When La6Al2O (Fm-3m) (+1.5% uniaxial strain along [110]) is calculated with HISS, the calculated band gap is 0.00 eV.

We ran PBEsol on SrPdIrGe2 (I-4m2) (remark: without LO-TO splitting) and found that its highest-frequency Γ mode without LO–TO splitting is 226 cm^-1.

When Hg3SSe2 (P3m1, no. 156) (2 GPa) is calculated with PET-OMat-S (machine-learned potential), the lowest zone-centre optic mode frequency (negative when imaginary) is 16.66 cm^-1.

When NbMo7 (P4/mmm, no. 123) is calculated with r2SCAN, the lowest zone-centre optic mode frequency (negative when imaginary) is 149.0 cm^-1.

When ordered Cd0.75Zn0.25S0.75Te0.25 (P3m1, no. 156) is calculated with r2SCAN, the volume per atom is 26.1 Å³/atom.

We ran PBEsol on Zr2WRh (P4/mmm, no. 123) and found that its lowest zone-centre optic mode frequency (negative when imaginary) is 118.1 cm^-1, its phonon resistivity ρph perpendicular to c at room temperature is 17.80 μΩ cm, its phonon-limited electrical resistivity ρc at room temperature is 22.46 μΩ cm, its electron-phonon mass enhancement parameter λ is 0.395 and its conduction-electron mean free path at room temperature is 7.328 nm.

We ran PBEsol on InVO4 (Cmcm, no. 63) and found that its lowest zone-centre optic mode frequency (negative when imaginary) is 101.8 cm^-1, its κl,avg (300 K) is 10.48 W m-1 K-1 and its isotropic average of the lattice thermal conductivity tensor at room temperature in the absence of isotopic disorder is 10.50 W m-1 K-1.

We ran PBEsol on Ti2MoSi6 (C222) and found that its electronic DOS in a window of about ±0.2 eV centered on the Fermi energy is 0.288 states/eV per atom.